Formula  Symmetry  System  Method  Remark  Result
C2 Ge1 Si11  R3m  ε = -2.4% along [0001], all other strain components zero  OFR2  -  density of states within about 0.4 eV of the Fermi energy 0.089 states/eV per atom
Al3 Ga5 N7 Sb1  P3m1  -  DFT (PBEsol)  -  density of states within about 0.4 eV of the Fermi energy 0.081 states/eV per atom
Y2Ga2Se  C2/m  -  DFT (PBEsol)  -  density of states within about 0.4 eV of the Fermi energy 0.246 states/eV per atom
MgZn7Ge4  P-43m  -  r2SCAN meta-GGA  -  density of states within about 0.4 eV of the Fermi energy 0.174 states/eV per atom; highest Γ-point phonon frequency of the simulation cell 279.1 cm-1
Hf3 Te2  I4/mmm  -  r²SCAN+rVV10  -  density of states within about 0.4 eV of the Fermi energy 0.474 states/eV per atom
Ca9 Se1 Te2  C2/m  -  BEEF-vdW  -  density of states within about 0.4 eV of the Fermi energy 0.803 states/eV per atom
Co6 Ga1 Ge4 Zn1  P6/mmm  -  HSE12s  doubtful: the cell isn't fully relaxed  density of states within about 0.4 eV of the Fermi energy 0.353 states/eV per atom; spin polarization near EF -15.86 %; largest atomic spin magnetic moment 2.056 μ_B
Ge1 P2  Pa3̄  -  vdW-DF3-opt2  -  density of states within about 0.4 eV of the Fermi energy 0.274 states/eV per atom
Al1 Ti1  Pnma  -  rSCAN  -  density of states within about 0.4 eV of the Fermi energy 0.624 states/eV per atom
Cu4 Ni1  I4/m  -  SCAN  -  density of states within about 0.4 eV of the Fermi energy 0.475 states/eV per atom
N6 Ta2 V1 Zr3  P6̄m2  -  HSE06 hybrid DFT  -  density of states within about 0.4 eV of the Fermi energy 0.320 states/eV per atom
B4 Ta1 Zr1  P6/mmm  (1,1) superlattice  r2SCAN meta-GGA  -  density of states within about 0.4 eV of the Fermi energy 0.223 states/eV per atom; unscreened plasma energy averaged over polarisation directions 7.408 eV; ωp (basal plane) 7.597 eV; bare c-axis plasma frequency ωp,c 7.013 eV; bulk resistivity × MFP, directional mean 8.941 10⁻¹⁶ Ω m²; in-plane ρ0 × λ (⊥ c) 8.537 10⁻¹⁶ Ω m²
Hf4Ge4SeS3  I4mm  -  r2SCAN meta-GGA  doubtful  density of states within about 0.4 eV of the Fermi energy 0.089 states/eV per atom
Ga3 Nb1  I4/mmm  -  DFT (PBEsol)  -  density of states within about 0.4 eV of the Fermi energy 0.195 states/eV per atom; highest Γ-point phonon frequency of the simulation cell 270.6 cm-1
TaPdRhAl  I4/mmm  -  r2SCAN meta-GGA  -  density of states within about 0.4 eV of the Fermi energy 0.406 states/eV per atom; highest Γ-point phonon frequency of the simulation cell 354.7 cm-1; energy of mixing ΔE_mix (reference states: TaRh₂Al and TaPd₂Al, both in space group P4/mmm) -8.199 meV per atom
Cr1 Ru4 V3  Im3̄m  -  WC  -  density of states within about 0.4 eV of the Fermi energy 1.299 states/eV per atom; spin polarization near EF 23.84 %; largest atomic spin magnetic moment 2.249 μ_B
V8NiPd  Cmmm  -  HSE06 hybrid DFT  -  density of states within about 0.4 eV of the Fermi energy 0.861 states/eV per atom; highest Γ-point phonon frequency of the simulation cell 329.5 cm-1
Ge1 V1 Zr1  I4/mmm  -  HISS  -  density of states within about 0.4 eV of the Fermi energy 0.366 states/eV per atom
FeMn4  I4/m  at 12 GPa  optB86b-vdW  -  density of states within about 0.4 eV of the Fermi energy 1.300 states/eV per atom; largest atomic spin magnetic moment 0.919 μ_B
Au1 Sr4 Zn1  P4/mmm  -  vdW-DF3-opt1  -  density of states within about 0.4 eV of the Fermi energy 1.111 states/eV per atom
Pt1 Te2  P3̄m1  -  DFT-LDA  -  density of states within about 0.4 eV of the Fermi energy 0.401 states/eV per atom
Nb11 Os1  Immm  -  DFT (PBEsol)  -  density of states within about 0.4 eV of the Fermi energy 1.082 states/eV per atom
Fe3 Ga1 Si2  P6/mmm  -  PBEsol+SOC  -  density of states within about 0.4 eV of the Fermi energy 0.522 states/eV per atom; largest atomic spin magnetic moment 1.548 μ_B; largest single-atom μ_orb (magnitude) 0.051 μ_B
Co1 Mn1 Se4 Zn2  P4̄2m  -  DFT (PBEsol)  doubtful  density of states within about 0.4 eV of the Fermi energy 0.477 states/eV per atom; spin polarization near EF 95.34 %; shear modulus (VRH average) 19.19 GPa; polycrystalline Young's modulus (Hill) 47.69 GPa; highest Γ-point phonon frequency of the simulation cell 278.3 cm-1; largest atomic spin magnetic moment 3.341 μ_B
Al1 Ba6 Ga1 O10  I4̄2m  -  HISS  -  density of states within about 0.4 eV of the Fermi energy 0.596 states/eV per atom
Co2 Fe3 Zr1  Imm2  -  DFT (PBEsol)  -  density of states within about 0.4 eV of the Fermi energy 1.091 states/eV per atom; spin polarization near EF -43.98 %; shear modulus (VRH average) 81.38 GPa; polycrystalline Young's modulus (Hill) 212.7 GPa; highest Γ-point phonon frequency of the simulation cell 389.8 cm-1; largest atomic spin magnetic moment 2.815 μ_B
As5 Mo6 P1  P6̄2m  -  SCAN  -  density of states within about 0.4 eV of the Fermi energy 0.406 states/eV per atom
Lu2 P3 Zr1  I4/mmm  -  r²SCAN+SOC  -  density of states within about 0.4 eV of the Fermi energy 0.250 states/eV per atom
C6 Si5 W1  P3m1  -  DFT-LDA  -  density of states within about 0.4 eV of the Fermi energy 0.184 states/eV per atom
Ge1 Mo2 Si7 W2  P4mm  -  BEEF-vdW  -  density of states within about 0.4 eV of the Fermi energy 0.139 states/eV per atom
Cd1 Co2 Pt8 Zn1  I4/mmm  at 10 gigapascals  MVS  -  density of states within about 0.4 eV of the Fermi energy 0.617 states/eV per atom; spin polarization near EF -46.55 %; largest atomic spin magnetic moment 2.220 μ_B
Ba2 Ca7 Sr1 Zn2  I4mm  using the Ba₂SrCa₇Mg₂ cell parameters  r2SCAN meta-GGA  -  density of states within about 0.4 eV of the Fermi energy 1.060 states/eV per atom